First-principles data

Within HISS, an O vacancy with added S near the interface of amorphous HfO2 on amorphous SiO2 (1.2 Å into the amorphous HfO2 from interface 1) (remark: one site in one model; a metastable level in HSE06; the defect moves or rebonds away from this site; includes a wider rearrangement of the stack; an unsure charge correction; the same calculation in HSE06 missed its lab check) is found to have a +5/+4 trap level above the valence band edge of amorphous HfO2 of 1.48 eV, a +2/+1 trap level above the valence band edge of amorphous HfO2 of 3.14 eV and a +1/0 trap level above the valence band edge of amorphous HfO2 of 1.99 eV.
an O vacancy near the interface of amorphous HfO2 on amorphous Al2O3 (3.0 Å into the amorphous Al2O3 from interface 1, at a site bonded to 3 Al) was studied in DFT-HSE06 (remark: one site in one model; a metastable level; not converged with the cell's size; this method missed its lab check), where its +1/0 trap level above the valence band edge of amorphous HfO2 equals 3.90 eV, its thermodynamic transition level (+1/0), energy below the conduction band minimum of amorphous HfO2 equals 1.66 eV, its +1/0 trap level above the valence band edge of amorphous Al2O3 equals 3.94 eV and its thermodynamic transition level (+1/0), energy below the conduction band minimum of amorphous Al2O3 equals 1.50 eV.